DFT results

## cubic AuSbAs (P2_13)
PBEsol results
bulk modulus K: 96 GPa

## VPt3 (P63/mmc)
PBEsol results
bulk modulus K: 277 GPa

## cubic TbCo4Au (F-43m)
PET-OMat-S (machine-learned potential) results
bulk modulus K: 136 GPa

## HfV2C2 (C2/m), C2/m order
PET-OMAD-S (machine-learned potential) results
bulk modulus K: 203 GPa

## trigonal PbMnWO6 (P312)
MACE-MPA-0 (machine-learned potential) results
bulk modulus K: 91 GPa

## rhombohedral Hf2V2C3N (R-3m)
PBEsol results
bulk modulus K: 280 GPa

## PbO (Fm-3m)
AM05 results
bulk modulus K: 93 GPa
experiment: PbO (phase not stated): bulk modulus 23.1 GPa

## Co3Pd (Pmmn)
EAM (force field) results
bulk modulus K: 179 GPa

## rhombohedral Sc4RuCo2Zn (R-3m)
MACE-MPA-0 (machine-learned potential) results
bulk modulus K: 108 GPa

## Co4Ni3Ag (P2/m)
EAM (force field) results
bulk modulus K: 151 GPa

## orthorhombic K2LiAs (Cmcm)
PET-MAD-S 1.6 (machine-learned potential) results
bulk modulus K: 18 GPa

## anti-CdI2-type CW2
PBEsol results
bulk modulus K: 334 GPa

## rhombohedral ScInSe2 (R3m)
PET-OMAD-S (machine-learned potential) results
bulk modulus K: 43 GPa

## tetragonal Ni3Pt4Cu (P4/mmm)
MACE-MPA-0 (machine-learned potential) results
bulk modulus K: 206 GPa

## monoclinic Sr2CaCl6 (C2/m)
PBEsol results
bulk modulus K: 16 GPa

## tetragonal CrPt2Al (P4/mmm)
PBEsol results
bulk modulus K: 202 GPa

## CoB2PbO6 (R-3)
PET-OMat-S (machine-learned potential) results
bulk modulus K: 118 GPa

## MoCo3Si5 (P3m1)
r²SCAN results
bulk modulus K: 202 GPa

## La4PSe3 (I4/mmm)
PBEsol results
bulk modulus K: 78 GPa

## NaGaAsH (P63mc)
MACE-MPA-0 (machine-learned potential) results
bulk modulus K: 32 GPa

## trigonal Na2TiN2 (P-3m1), using the Cu2TiN2 cell parameters
PBEsol results
remark: doubtful: the result may have an error that comes from the set-up or the analysis
bulk modulus K: 117 GPa

## hexagonal MgTiTe2 (P6_3/mmc), using the MgZrTe2 cell parameters
PET-OMat-S (machine-learned potential) results
bulk modulus K: 43 GPa

## Mg2Co10As3P (C2)
MACE-MPA-0 (machine-learned potential) results
bulk modulus K: 131 GPa

## B4As3P (P-43m)
PBEsol results
bulk modulus K: 148 GPa